Simulation summary

ordered Al0.5In0.5N (Pm), Pm ordering, 56% unlike pairs by PBEsol (remark: doubtful: the cells may differ in a second way, such as a distortion that only some of them made, so their differences needn't come from the stated change) → energy per atom referenced to the Pm-ordered phase with 44% unlike pairs 0.108 meV per atom
ordered GeS0.25Se0.5Te0.25 (Pm), Pm ordering, 22% unlike pairs by rVV10 → energy per atom referenced to the Pm-ordered phase with 44% unlike pairs -1.340 meV per atom